DFT results

Ca₂Pt₃CuGa₄ in P-4m2 was studied in r2SCAN, where its C_abs/V of a small sphere in water (400–700 nm) equals 28 μm²/μm³ and its C_abs/V of a small sphere in water (700–1350 nm) equals 3.7 μm²/μm³.
Li₆NICl₂ in C2/m was studied in r2SCAN, where its electron effective mass m_e* at 6° from c equals 0.41 m0, its electron effective mass at 6° from the normal to the bc plane equals 0.44 m0 and its electron effective mass m_e* along the b direction equals 0.50 m0.
Within r2SCAN, CaYMg14 in P-6m2 is found to have a ρλ product along the least favorable axis of 28.7 ×10⁻¹⁶ Ω m².
C₈H₇BrO₂ in P2₁ was studied in r2SCAN+rVV10, where its C 2p PDOS per atom integrated over occupied states equals 2.7, its centroid of the occupied C 2p PDOS (E_VBM = 0) equals -4.67 eV, its H 1s PDOS per atom integrated over occupied states equals 0.6, its centroid of the occupied H 1s PDOS (E_VBM = 0) equals -5.49 eV, its O 2p PDOS per atom integrated over occupied states equals 4.6 and its centroid of the occupied O 2p PDOS (E_VBM = 0) equals -3.45 eV.
TaRhIr in P6₃/mmc was studied in r2SCAN, where its DOS at the Fermi level (SOC included) equals 0.62 per eV per atom and its binding energy per atom relative to free atoms (SOC included) equals 6.99 eV per atom.
Rb2PbThSe4 in P2/m was studied in r2SCAN+rVV10, where its E_hull equals 0.0 meV per atom, its cohesive energy per atom equals 4.28 eV per atom, its density equals 5.83 g/cm³ and its formation energy E_f calculated with spin–orbit coupling (SOC) equals -1.514 eV per atom.
Within r2SCAN, VMo₂Cr₃ in Cmmm is found to have a magnitude of the Mo quadrupole coupling constant of 0.048 MHz and a highest-frequency Mo NQR line of 0.013 MHz.
MgSb₂H₂F₁₄ in Pnma was studied in r2SCAN shifted to the HSE06 gap, where its static refractive index n(0) equals 1.38, its optical dielectric constant equals 1.89, its refractive index at 589 nm equals 1.38, its long-wavelength refractive-index anisotropy equals 0.003, its refractive-index anisotropy at 589 nm equals 0.003 and its Abbe number (ν_d) equals 89.
YPd4Au5 in C2/m was studied in r2SCAN, where its interband ε_2 at 0.5 eV equals 75, its interband ε_2 at 0.75 eV equals 46, its interband ε_2 at 1 eV equals 34, its interband ε_2 at 1.25 eV equals 27, its interband ε_2 at 1.5 eV equals 23 and its interband ε_2 at 2 eV equals 18.
Within r2SCAN, LaNiRhSn₂ in P4/nmm is found to have a volume per atom of 21 Å3/atom.
Within r2SCAN+rVV10, Sn-119 Mossbauer data on SnBrCl in Pnma is found to have an isomer shift (IS) at the Sn site relative to CaSnO₃ or SnO₂ of 4.02 mm/s, a Sn Mössbauer ΔE_Q of 0.61 mm/s, a principal EFG component V_zz at the Sn site of -6.95 ×10²¹ V/m² and an asymmetry parameter of the electric field gradient at Sn of 0.56.
Within r2SCAN+U+rVV10, C₃H₈CoN₂O₆ in P2₁2₁2₁ is found to have a m*_h,b of 16 m0, an effective mass of holes in the a direction of 17 m0 and a m*_h,∥c of 42 m0.
Within r2SCAN, Ca₆MgAu₂ in Immm is found to have a ρλ product along the least favorable axis of 31.2 ×10⁻¹⁶ Ω m².
Within r2SCAN, V₅Zn in Cmmm is found to have an elastic constant C44 of 74.2 GPa, an elastic constant C55 of 88.6 GPa and an elastic constant C66 of 58.3 GPa.
Ca4Ag5Sn3 in Cm was studied in r2SCAN, where its Bader volume averaged over Ca sites equals 15.0 Å3, its Bader volume averaged over Ag sites equals 27.2 Å3 and its Bader volume averaged over Sn sites equals 32.1 Å3.
Within HSE06, Ba₂CeUO₆ in C2/m is found to have a theoretical energy band gap of 2.7 eV.
Within r2SCAN, Rb2BeO2 in C2/m is found to have a volume per atom of 20 Å3/atom.
Within r2SCAN, La2Ag3In4Ga in P-4m2 is found to have a ρλ product along the least favorable axis of 29.8 ×10⁻¹⁶ Ω m².
Within r2SCAN+rVV10, LaPtSb in P6₃/mmc is found to have an elastic constant C11 of 175 GPa, an elastic constant C12 of 122 GPa, an elastic constant C13 of 59.1 GPa, an elastic constant C33 of 113 GPa and an elastic constant C44 of 37.8 GPa.
LaF3 in P63/mmc was studied in r2SCAN, where its effective mass of holes in the a–b plane equals 6.3 m0 and its m*_h,∥c equals 0.55 m0.
Rb₃VO₂S₂ in Fmm2 was studied in r2SCAN+SOC, where its SOC-induced valence-band spin splitting equals 0.00 meV and its conduction-band spin splitting equals 0.00 meV.
BaMgAgBi2 in I-4m2 was studied in r2SCAN+rVV10, where its K_0 equals 43 GPa.
SrMg₂P₂ in P-3m1 was studied in HSE06, where its theoretical smallest direct band-gap energy E_g,dir equals 2.99 eV and its theoretical energy gap including spin-orbit interaction equals 2.09 eV.
Within r2SCAN+U, Mn₅Fe₄O₁₂ in P-1 is found to have a shortest Mn–O bond length of 1.94 Å and a shortest Fe–O bond length of 1.99 Å.